## Hf3TiO8 (space group I-42m)
r2SCAN + spin-orbit coupling results
r2SCAN gap with the coupling: 3.87 eV

## Cs2ZnPdCl6 (space group I4/mmm)
r2SCAN + spin-orbit coupling results
r2SCAN gap with the coupling: 1.18 eV

## CsBaTaS4 (space group P21/m)
r2SCAN + spin-orbit coupling results
r2SCAN gap with the coupling: 3.00 eV

## monoclinic Rb5SiO4(OH) (space group C2/m)
r2SCAN + spin-orbit coupling results
r2SCAN gap with the coupling: 3.36 eV

## monoclinic C4H8N2OS (space group P21/c)
r2SCAN + spin-orbit coupling results
r2SCAN gap with the coupling: 3.21 eV

## ThAgAsO (space group P4/nmm)
r2SCAN + spin-orbit coupling results
r2SCAN gap with the coupling: 0.07 eV

## tetragonal Y2Cu2O2SeS (space group P4mm)
r2SCAN + spin-orbit coupling results
r2SCAN gap with the coupling: 1.83 eV

## orthorhombic CaBeZr2N4 (space group Cmcm)
r2SCAN + spin-orbit coupling results
r2SCAN gap with the coupling: 0.85 eV